Simulation summary

Ge_2O≡Ge dangling bond near the Ge(001)/Al2O3 interface, 0.3 Å into the Ge from interface 2, the lower (001) face of Ge against Al2O3, total charge 0, reaction: Ge-H + HF → Ge-F + H2 by RPBE (remark: one path at one site in one model; not checked against measurements) => transition-state energy relative to the isolated neutral passivated site and gas-phase HF 1.99 eV, reaction energy from isolated reactants to isolated products 0.26 eV
C DB with three Si nearest neighbours near the interface of SiO2/4H-SiC, polar faces, 0.8 Å into the 4H-SiC from interface 2, the C face, (000-1), of 4H-SiC against SiO2, total charge 0, reaction: C-H + HF → C-F + H2 by r2SCAN+rVV10 (remark: one path at one site in one model; an end point may not be fully relaxed; not checked against measurements) => transition-state energy relative to the isolated neutral passivated site and gas-phase HF 4.59 eV, EFS relative to isolated neutral passivated site + HF(g) 1.73 eV, reaction energy from isolated reactants to isolated products 1.77 eV
a Ga dangling bond (backed by three N) near the interface of SiO2 on the polar faces of Al0.25Ga0.75N, 0.6 Å into the Al0.25Ga0.75N from interface 1, the metal face, (0001), of Al0.25Ga0.75N against SiO2, total charge 0, reaction: among the atoms of Ga-H + HF, a step that breaks Ga-H and O-H and forms Al-F, Ga-O, Ga-O and H-H by r2SCAN+rVV10 (remark: one path at one site in one model; a more direct path may be much lower; may include a change elsewhere in the stack; more than one step, with one saddle converged; not checked against measurements) => transition-state energy relative to the isolated neutral passivated site and gas-phase HF -0.59 eV